Simulation summary

## diffusion of the interstitial H along the Σ5 (001) twist grain boundary in diamond-cubic Si, charge -1
r²SCAN results
remark: not checked against measurements; no finite-size charge correction
E_m along [310]: 0.81 eV

## luzonite Ga0.75Al0.25As (P-43m), Cu at the Al position, alloy with ordered site occupancies
HSE06 results
Cu–As nearest-neighbour bond length for charge 0: 2.36 Å
displacement of Cu from the lattice site in charge state 0: 0.08 Å
Cu–As nearest-neighbour bond length for charge -1: 2.38 Å
displacement of Cu from the lattice site in charge state -1: 0.02 Å
Cu–As nearest-neighbour bond length for charge -2: 2.37 Å
displacement of Cu from the lattice site in charge state -2: 0.01 Å

## PtAl2 (platinum dialuminide) (Fm-3m), unsupported (110) film with a thickness of 0.42 nm, made, 2-layer slab at 300 K, current in the [001] direction
r²SCAN results
remark: not checked against measurements
Sharvin conductance per width G_Sh/W at a Fermi-level offset of -0.2 eV: 4.80 G₀/nm
Sharvin conductance per width G_Sh/W at a Fermi-level offset of -0.1 eV: 4.94 G₀/nm
Sharvin conductance per width G_Sh/W at a Fermi-level offset of +0.1 eV: 6.14 G₀/nm
Sharvin conductance per width G_Sh/W at a Fermi-level offset of +0.2 eV: 4.99 G₀/nm

## bare Co(0001), ordered monolayer of the carboxylic acid C12H25NO2 (R-COOH → RCOO* + ½ H2, R = 11-aminoundecyl), 4.76 molecules per nm², 1 per cell
rev-vdW-DF2 results
number of gauche defects in the tails: 0 per cell
mean number of adsorbate–substrate bonds: 2 per molecule
average length of the bonds between the molecule's oxygen and surface cobalt: 1.98 Å

## transition state of the gas-phase protolysis Ir(CH2CHCHCH2)Cp + HCl → Ir(CH2CHCHCH2)Cl + CpH, singlet-state reaction
ωB97X-D3(BJ) results
H-C distance (forming bond): 1.58 Å
H–C Mayer bond order (forming bond): 0.27

## bare a-Al2O3 surface, C atom (in C4H12NSi; bonded to 3 H and Si; one of 2 alike) of reacted SiMe3(NMe2) (split into C4H12NSi (on Al and O) and CH3 (on Al)), coverage 0.90 × 10¹⁴ cm⁻²
r²SCAN ΔSCF on r²SCAN+rVV10 geometries results
remark: its lab check passed, but had no case like this; one small patch, and a learned potential made the glass; other products may be lower
C 1s core-level binding energy (CLBE, from the surface's pre-adsorption vacuum level, aligned to one measured peak): 290.24 eV

## zinc-blende GaAs (F-43m), Ge migration by the interstitial mechanism, path: the lowest for long-range travel, charge 0
HSE06 results
remark: the same calculation in r2SCAN missed its lab check
lowest eigenvalue of the saddle-point elastic dipole tensor relative to the orientation-averaged ground state (positive for lattice expansion): -3.2 eV
middle eigenvalue of ΔP = P_saddle − ⟨P_ground state⟩, with ⟨ ⟩ the average over orientations (positive for lattice expansion): -1.2 eV
maximum eigenvalue of the elastic dipole difference P_saddle − ⟨P_gs⟩, with ⟨ ⟩ the average over orientations (positive = expansive): -0.8 eV

## Ag in place of one Ti atom 0.4 Å below the Si/Ti-terminated TiSi(210) surface, axes b < c < a
RPBE on rescaled rev-vdW-DF2 geometries results
remark: the same calculation in rev-vdW-DF2 missed its lab check on pure metals
reaction energy ΔE for host + Ag(s) → Ag-substituted host + Ti(s): 1.42 eV
segregation energy E_seg with respect to the same type of site at a depth of 5.1 Å (negative if this site is favoured): -1.79 eV

## amorphous GeSe network, reaction Ge-Ge + HCl → Ge-Cl + H-Ge of one molecule with one Ge-Ge bond, single Ge–Ge bond (2.6 Å) chosen for a low TS energy, attacked Ge with 3 Se and 1 Ge neighbours, leaving Ge with 2 Se and 1 Ge neighbours at angles of 92° and 93° to the bond
transition-state theory on r²SCAN+rVV10 results
remark: not checked against measurements; a learned potential made the glass; may be several orders of magnitude too high; the highest of 2 saddles; the attacked bond doesn't fully break; no tunnelling or back reaction
log10 rate coefficient (s⁻¹, molecule already at the bond, 25 °C): 2.0
log₁₀ k_eff (effective rate per bond in s⁻¹, equilibrium with 1 bar gas, 25 °C): -6.3

## cubic yttrium sesquioxide (Ia-3), pair made of F at the O position and Zr at the Y position, charge 0, on the Y site with 6 O at 2.25 to 2.33 Å, atom: Zr with 5 O at 2.07 to 2.41 Å, part of the defect
r²SCAN results
QTAIM atomic charge of Zr in the ground state: 1.72 e

## amorphous In-Ga-Zn oxide (In:Ga:Zn = 3:1:2), O atom (neighbours Ga at 1.94 Å (which has 4 O), In at 2.22 Å (5 O), In at 2.22 Å (5 O), In at 2.30 Å (6 O); 1.67 Å from the defect) at an O vacancy (charge +2; the missing O was bonded to 2 In, 1 Ga and 1 Zn; nearest metals In at 2.0 Å, Ga at 2.1 Å, In at 2.6 Å, Zn at 2.8 Å and Zn at 3.2 Å)
LAK with a full core hole on r²SCAN geometries results
remark: such values missed their lab check; a learned potential made the glass; includes a lasting rearrangement of the glass
O K-edge XANES onset shift (same atom, with defect minus without): 0.32 eV
O K-edge XAS centroid shift vs. the same atom in the defect-free structure: -0.52 eV

## interstitial C at the coincidence interface of Si-terminated CoSi2(111) with two sheets of graphene, one solute atom per 1.10 nm², matched at 3:7 surface cells, rotated by 10.9°, graphene strained by 0.1% and 0.1%
RPBE+D4 results
remark: the same calculation in r2SCAN missed its lab check; an idealized interface, with no sites tried inside the graphene; it's nearly two separate defects in one place; on the faces it's nearly two separate defects
change in ideal work of separation per segregant atom, Rice-Wang thermodynamic model, segregant on the CoSi2 fracture surface (negative if embrittling): -0.01 eV

## gaseous InMe2(CH2SiMe3), name: dimethyl(trimethylsilylmethyl)indium
G0W0@ωB97X-D3(BJ)//ωB97X-D3(BJ) results
remark: not checked against measurements
negative of the energy of occupied level 2 relative to vacuum, counted from the highest, degenerate levels grouped: 9.2 eV
negative of the energy of occupied level 3 relative to vacuum, counted from the highest, degenerate levels grouped: 10.7 eV
negative of the energy of occupied level 4 relative to vacuum, counted from the highest, degenerate levels grouped: 11.1 eV
negative of the energy of occupied level 5 relative to vacuum, counted from the highest, degenerate levels grouped: 12.7 eV
negative of the energy of occupied level 6 relative to vacuum, counted from the highest, degenerate levels grouped: 13.5 eV
negative of the energy of occupied level 7 relative to vacuum, counted from the highest, degenerate levels grouped: 13.7 eV

## bare rutile TiO2(110), ordered monolayer of the phosphonic acid C12H24F3O3P (R-PO(OH)2 → RPO3H* + H*, R = 12,12,12-trifluorododecyl, H* on a surface anion)
r²SCAN+rVV10 on rev-vdW-DF2 geometries results
remark: not checked against measurements; sensitive to the slab's thickness; a small difference, which magnifies errors; at one density or more, not every molecule is bonded to the surface; at one density or more, protons moved, so the layer isn't quite the equation's product
incremental reaction energy per added molecule (3.49 → 3.92 nm⁻², negative if exothermic): -1.0 eV

## otherwise H-covered Ge(001)-2×1, reaction SiH2Cl2(g) → SiH2Cl* + Cl* (dissociative adsorption; SiH2Cl goes to the Ge atom and Cl to the B atom) at the two atoms of one dimer (bare Ge and bare B), 2.56 nm² cell
HSE06-D3(BJ)//r²SCAN+rVV10 results
remark: r2SCAN+rVV10 missed its lab check on barriers
activation barrier from the adsorbed state: 0.46 eV
apparent barrier referenced to separated reactants: -0.08 eV
overall reaction barrier, maximum energy rise from any state to a subsequent state: 0.46 eV

## amorphous oxide of In and Ga in the atomic ratio 3:1, O atom (bonded to 3 In at 2.05 to 2.13 Å), no defects, quench #6
HSE06 on r²SCAN geometries results
remark: such values missed their lab check; a learned potential made the glass
C_Q(¹⁷O): 5.00 MHz

## the reaction Si2H6* → 2 SiH3* on Si-terminated NiSi2(111) precovered with 15.6 Ni per nm², 1.15 nm² cell
harmonic transition-state theory on rev-vdW-DF2 results
remark: this method missed its lab check on clean surfaces' barriers; the surface itself rearranges; an adsorbate has partly split
lg(k_fwd/s⁻¹) at 200 °C: 9.6
lg(k_fwd/s⁻¹) at 300 °C: 10.3
lg(k_fwd/s⁻¹) at 400 °C: 10.8

## bixbyite In2O3 (Ia-3), Zn on In's site, on the In site with 6 O neighbours at a mean 2.19 Å, net spin 1 μB at charge 0 and 0 μB at charge -1, in a metastable form at charge 0
HISS results
remark: the same atoms are lower as another defect; such values missed their lab check
E_rel (q = 0, from the q = -1 geometry): 0.95 eV
S_HR in charge state 0, from the geometry of charge state -1: 30
effective harmonic phonon energy of the q = 0 potential energy curve in the 0/-1 configuration coordinate diagram: 27 meV
E_rel (q = -1, from the q = 0 geometry): 1.52 eV
S_HR in charge state -1, from the geometry of charge state 0: 41
effective harmonic phonon energy of the q = -1 potential energy curve in the 0/-1 configuration coordinate diagram: 34 meV

## ordered Ga0.875Al0.125As (F-43m), Au at the Al position, alloy with ordered site occupancies
r²SCAN results
remark: the spin is unsure; this charge state isn't settled
local magnetic moment on the Au atom in charge state 0, within its PAW sphere: 0.26 Bohr magnetons

## O vacancy with added H and F near the interface of HfO2/SiO2 on Si0.75Ge0.25(001) strained to Si, 0.1 Å inside the amorphous SiO2 layer, measured from interface 1 with the upper (001) face of Si0.75Ge0.25
HISS results
remark: one site in one model; not checked against measurements
reaction energy for passivation exchanging atoms with gas-phase H2 and F2, Fermi level at mid-gap of Si0.75Ge0.25, exothermic negative: -4.40 eV
passivation reaction energy (negative if exothermic) from HF (Fermi level at mid-gap of Si0.75Ge0.25): -1.36 eV

## Fd-3m silicon host with oxygen impurities at 3.12% occupancy of the Si site (1.5×10²¹ cm⁻³), ordered neutral dopants, lattice constants fixed at pristine r2SCAN values, dopant site symmetry mm2, SOC neglected
HSE06 on r²SCAN geometries results
remark: not checked against measurements
theoretical forbidden energy gap of the dopant-free host: 1.142 eV

## Y-doped AlN in the planar-constrained layered hexagonal phase (16.7% overall cation substitution, dopants only in every other (0001) plane), fully relaxed Al40Y8N48 supercell
HSE06 on r²SCAN+rVV10 geometries results
remark: this method missed its lab check
theoretical band gap (counting any defect levels): 3.24 eV

## Ge-Ge bond cleavage in GeH2(GeH3)-GeH3 (a cluster model of germanium) by OH⁻ in aqueous solution, 6 extra explicit H2O, [etchant] = 1 M, direct route, no adduct
r²SCAN-D4/SMD//B3LYP-D4 results
remark: this method missed its lab check; no saddle was found, so a constrained structure stands in for it
ΔG‡ of the first step (concerted Ge–O formation and Ge–Ge cleavage) measured from the separated reactants at 25 °C: 99.9 kJ/mol

## melt-quenched amorphous InGaZnO4 (quench rate 3 K/ps), Zn atom (bonded to 4 O; 2.60 Å from the defect) at interstitial H (charge -1; as a hydroxyl; nearest metals Zn at 2.5 Å, In at 2.5 Å, Zn at 2.5 Å, In at 2.6 Å and Zn at 2.6 Å)
LAK on r²SCAN geometries results
remark: such values missed their lab check; a learned potential made the glass; it may ionize in a larger cell; metals trap two of the electrons, and in HSE06 such forms are almost never as stable as charge +1; includes a lasting rearrangement of the glass
⁶⁷Zn NMR quadrupolar coupling parameter C_Q: -16.7 MHz